| formula | symmetry | theory | result |
|---|---|---|---|
| strontium magnesium nickel germanide (SrMgNiGe2) | I-4m2, tetragonal | DFT (r2SCAN) | R(450 nm) 48 %; R(550 nm) 51 %; R(633 nm) 42 %; R(650 nm) 42 % |
| Hf2CoAl8 intermetallic | P4/mmm, tetragonal | DFT (r2SCAN) | E_form -0.43 eV atom⁻¹ |
| UZr4N5 | I4/m | DFT (r2SCAN) | occupation n_2p per N atom 4.0; mean energy of the filled nitrogen 2p states measured from the Fermi level -5.05 eV |
| Y4MgIn2 | R-3m | DFT (r2SCAN) | volume 28.9 Å3/atom |